First-principles data

* bare monoclinic HfO2(001), Ta atom (bonded to 5 Cl, and to O of the surface) of intact adsorbed TaCl5, coverage 0.95 per nm²: PBEsol ΔSCF on r²SCAN+rVV10 geometries (remark: not checked against measurements; the surface is metastable, as it has a lower form; at best metastable, as a reacted form is lower; less sure for a transition metal in a compound) EB(Ta 4f7/2) − EB(Ta 4f7/2 of Ta bonded to 5 Cl in gas-phase TaCl5) -1.40 eV
* reconstructed a-SiO2 surface with OH, further modified with 4.1 HCl per nm², recoil ejection of SiCl2 from the surface, individual trajectory after a 24.4 eV surface-normal kick toward the vacuum on SiCl2 as a whole, linked to the slab by 2 Si–O bonds, its Si located 2.29 Å below the uppermost atom, 1.45 nm² cell at 0 K: r²SCAN molecular dynamics (remark: a learned potential made the glass) rise in potential energy 7.84 fs into the simulation 2.25 eV, rise in potential energy 15.82 fs into the simulation 4.92 eV, rise in potential energy 25.54 fs into the simulation 7.62 eV, rise in potential energy 35.95 fs into the simulation 10.57 eV, rise in potential energy 47.95 fs into the simulation 12.92 eV, rise in potential energy 61.45 fs into the simulation 14.59 eV